First-principles data

Task: estimate the HSE result for the N<sub>O</sub>–N<sub>O</sub> complex in quartz (silica) [P3<sub>2</sub>21] (remark: the host may rearrange around N_O–N_O(+2)).
Answer: association energy (N<sub>O</sub><sup>+1</sup> + N<sub>O</sub><sup>+1</sup> → (N<sub>O</sub>-N<sub>O</sub>)<sup>+2</sup>, > 0 is attractive) 1.77 eV

Task: estimate the r²SCAN result for the neutral Vac<sub>N</sub> defect in Mn<sub>3</sub>SnN antiperovskite (N-rich).
Answer: defect formation energy (no ionic relaxation) 2.09 eV and total magnetic moment change ΔM 0.0 μ_B

Q: What does r²SCAN give for a (11-1) slab of monoclinic lead phosphate (Pb<sub>3</sub>(PO<sub>4</sub>)<sub>2</sub>) [C2/c] (O-terminated, with PbO<sub>3</sub> beneath, from the bulk band edges)?
A: The ionization potential is 6.97 eV.

Task: estimate the HSE result for a (001)-oriented orthorhombic Ba<sub>5</sub>Se<sub>4</sub>S surface [Immm] (terminated by half a plane of BaSe, with BaS beneath, from the bulk band edges).
Answer: electron affinity χ 2.14 eV

Task: estimate the HSE result for a (100)-oriented normal spinel magnesium orthotitanate surface (terminated by half a plane of Mg<sub>2</sub>O<sub>4</sub>, with Ti beneath, from the bulk band edges).
Answer: ionization potential 10.08 eV

Q: What does r2SCAN+rVV10 with HSE06 band edges give for the Ca<sub>Zn</sub> defect in orthorhombic BaCaZnP<sub>2</sub> [Cmc2<sub>1</sub>] (growth conditions most conducive to defect formation)?
A: The formation energy (E<sub>F</sub> = E<sub>g</sub>/2) is 0.82 eV.

Task: estimate the r2SCAN+rVV10 with HSE06 band edges result for the Vac<sub>Sb</sub> defect in hexagonal SrCuSb [P6<sub>3</sub>/mmc] (growth conditions most conducive to defect formation) (remark: further charges may be stable).
Answer: formation energy (E<sub>F</sub> = E<sub>g</sub>/2) 3.27 eV

Q: What does r²SCAN give for a substitutionally disordered alloy of AgAlS<sub>0.208</sub>Se<sub>1.792</sub> [I-42d]?
A: The V/N is 24.2 Å3/atom.